First-principles data

1. orthorhombic CoPtO₄ (Fdd2, orthorhombic): r2SCAN+U states at Fermi level with spin-orbit coupling 0.25 per eV per atom
2. monoclinic C₅H₉Br₄FeN₂ (P2₁, monoclinic): r2SCAN+rVV10 shifted to the HSE06 gap onset of direct absorption at 1 per μm 3.12 eV, computed onset above band gap 0.00 eV, onset of direct absorption at 10 per μm 3.43 eV, direct absorption at 589 nm 0.00 per μm, efficiency of an ideal solar cell 0.5 μm thick by direct absorption 3.3 %
3. tetragonal Ni₂RhZn (I4/mmm, tetragonal): DFT-r2SCAN volume 12.0 Å³/atom
4. tetragonal AgAlSiS₄ (I4̄, tetragonal): r2SCAN + SOC valence spin splitting 36 meV, conduction spin splitting 0.00 meV
5. monoclinic LiCoP₂O₇ (P2₁, monoclinic): r2SCAN+U computed band gap 1.60 eV
6. monoclinic RbLiMnBr₄ (P2₁/m, monoclinic): r2SCAN+U+rVV10 field gradient Vzz (Rb) -2.16 ×10²¹ V/m², field gradient's asymmetry (Rb) 0.13, quadrupole coupling size (Rb) 6.97 MHz, highest NQR line (Rb) 3.49 MHz, field gradient Vzz (Li) -0.056 ×10²¹ V/m², field gradient's asymmetry (Li) 0.63
7. orthorhombic LaIrAl (Pnma, orthorhombic): DFT-r2SCAN electrons per atom (filled shells, La 5d) 2.3, band centre from the Fermi level (filled shells, La 5d) -2.51 eV, electrons per atom (filled shells, La 4f) 0.2, band centre from the Fermi level (filled shells, La 4f) -1.92 eV, electrons per atom (filled shells, Ir 5d) 8.1, band centre from the Fermi level (filled shells, Ir 5d) -2.68 eV
8. HfTi2AlC (P4/mmm): DFT-r2SCAN (remark: metallic, and in good metals electrons carry most of the heat) bulk over shear modulus 1.68, longitudinal sound speed 6.53 km/s, transverse sound speed 3.76 km/s, mean sound speed 4.17 km/s, Debye temperature 498 K, minimum lattice thermal conductivity 1.3 W/(m K)
9. CaTiS3 (Pnma): DFT-r2SCAN gap slope with pressure -10.8 meV/GPa, computed gap slope with log volume 0.87 eV, computed least direct gap slope with log volume 0.87 eV, hydrostatic bulk modulus 80.7 GPa
10. orthorhombic Rh₂InGe (Pmmn, orthorhombic): DFT-r2SCAN formation energy -0.50 eV/atom
11. monoclinic TaAsO₄ (C2/m, monoclinic): DFT-HSE06 computed band gap 4.71 eV
12. tetragonal NiCoMnF₆ (P4₂nm, tetragonal): r2SCAN+U electron density of states mass 42 m_e, effective density of conduction states at 300 K 6.9e+21 per cm³, distance to the next conduction band of its spin 0.19 eV, hole mass 5.3 m_e, hole density of states mass 10 m_e, effective density of valence states at 300 K 8.2e+20 per cm³